Simulation summary

As vacancy near the Al2O3/cation-terminated In0.5Ga0.5As(001) interface, 1.9 Å into the In0.5Ga0.5As from interface 2, the lower cation-terminated (001) face of In0.5Ga0.5As against Al2O3, at a site bonded to 2 Ga + 2 In, Fermi level at the VBM of In0.5Ga0.5As, against grey As / HISS (remark: one site in one model; the defect moves or rebonds away from this site; not checked against measurements) / formation energy (charge +3) 1.10 eV / formation energy (charge +2) 1.64 eV
a bilayer of α-In2Se3-type Ga2Se3 (fourfold side down) on α-In2Se3-type Ga2Se3 (fourfold side up) in AcBbA AbBcA stacking, sites lettered from the bottom, anions in capitals / rev-vdW-DF2 (remark: not checked against measurements; sensitive to the choice of valence shells) / energy relative to AcBbA BcCaB stacking 72.73 meV per unit cell / interlayer spacing between the facing atomic planes 3.895 Å